DFT results

At the GGA-PBEsol level, orthorhombic InSc2N3 in Immm, orthorhombic shows a lattice constant a of 3.214 Å, a cell length b of 4.530 Å, a c of 9.560 Å, a volumetric mass density of 5.887 g/cm3 and a mean NN distance of 2.221 Å. At the GGA-PBEsol level, trigonal Zn3SeTe2 in P3m1, trigonal ((0001) biaxial strain, ε = -2%) shows an effective mass of electrons of 0.09 mₑ.